Simulation summary

1. ZnGa2Se4 [Fd-3m, #227]: HSE06 volume 22.0 Å³ per atom
2. Ti2TaNbRu2Al10 [I4/mmm, #139]: HISS volume 15.1 Å³ per atom
3. RuPtAgAl [F-43m, #216]: LDA electronic density of states near the Fermi level (within about 0.2 eV) 1.256 states/eV per atom, mean Fermi speed 2.232 10⁵ m/s, spin polarisation near the Fermi level -4.16 %, maximum site-projected spin moment 0.158 Bohr magnetons
4. TiNi2Si6 [Immm, #71], (010) biaxial strain, ε = -1%: r²SCAN volume 13.9 Å³ per atom
5. Mn2S3 [R-3c], at 3 GPa: mBEEF electronic density of states near the Fermi level (within about 0.2 eV) 0.423 states/eV per atom, maximum site-projected spin moment 2.657 Bohr magnetons
6. Zn6SSe2Te3 [Pm, #6], +3% (001) biaxial strain, out-of-plane dimension fixed: r2SCAN+rVV10 theoretical E_gap 1.33 eV
7. Hf2TiPd2Ni2P4 [Pm, #6], at 8 gigapascals: PBEsol volume 14.1 Å³ per atom
8. Sr9Cd4Bi9 [Pbam], +2% biaxial strain in the (010) plane: r²SCAN electronic density of states near the Fermi level (within about 0.4 eV) 0.288 states/eV per atom, energy difference ΔE with respect to the unstrained lattice 5.223 meV atom⁻¹, mean biaxial stress (tension positive) 1.140 GPa
9. Ti3S3Se2Te [P3m1]: GFN1-xTB (tight binding) (remark: doubtful: it relaxed to a cell whose proportions differ from the given one's by over 8%) electronic density of states near the Fermi level (within about 0.2 eV) 1.120 states/eV per atom
10. Sn3Ti2Se7Te3 [P3m1, #156]: r2SCAN+rVV10 electronic density of states near the Fermi level (within about 0.4 eV) 0.324 states/eV per atom
11. RbZn4P3 [R-3m]: PBEsol (remark: doubtful: the gap is so narrow that the bands may be inverted) directionally averaged hole effective mass (harmonic mean) 0.209 mₑ
12. C8H6I4 [P-1, #2], at 6 gigapascals: rVV10 CBM effective mass 2.38 mₑ
13. Ni2PdCuIn8 [P422, #89]: vdW-DF2 theoretical E_gap 0.00 eV
14. CsTaCl6 [F-43m, #216]: PBEsol Hill shear modulus 2.10 GPa, E_Hill 5.59 GPa, elastic modulus C11 7.39 GPa, elastic modulus C12 4.72 GPa, elastic modulus C44 2.84 GPa
15. Ti5Ta [P-62m, #189]: r²SCAN electronic density of states near the Fermi level (within about 0.2 eV) 1.338 states/eV per atom
16. Ge2SeTe, nanosheet, biaxial strain ε_∥ = -0.75%: PBEsol (remark: without LO-TO splitting) highest phonon wavenumber at q = 0 (without LO–TO splitting) 225 1/cm
17. Al8Te3Se [Amm2]: r²SCAN (remark: doubtful: it relaxed to a cell whose proportions differ from the given one's by over 8%) volume 23.2 Å³ per atom
18. TlInAl2Po4 [P4/mcc, #124]: HSE06 heat of formation -0.35 eV/atom
19. Ni2In-type MnFeGe, [1-100] axis strained uniaxially by +3%: BEEF-vdW magnetic moment per atom 1.51 Bohr magnetons per atom
20. V2C [P-3m1]: r²SCAN mean nearest-neighbour distance 2.021 angstrom, unit-cell edge length a 2.880 angstrom, unit-cell edge length c 4.502 angstrom, V-site bond length averaged over the 3 nearest neighbours 2.021 angstrom [experiment: a = 2.9, c = 4.587 Å (Mo2C type)]
21. C4H12Si [Pnma, #62], at 6 gigapascals: HSE06+D3 theoretical smallest direct gap 8.016 eV
22. FrMnBi [P4/nmm, #129]: PBEsol+SOC maximum site-projected spin moment 3.896 Bohr magnetons, maximum absolute site-resolved orbital moment m_orb 0.106 Bohr magnetons
23. YScZr6Cu4 [I4mm]: r²SCAN unit-cell edge length a 4.576 angstrom, unit-cell edge length c 22.79 angstrom, density ρ 6.511 g cm⁻³, mean nearest-neighbour distance 2.855 angstrom
24. Ni5InP [P4/mmm, #123]: PBEsol volume 12.0 Å³ per atom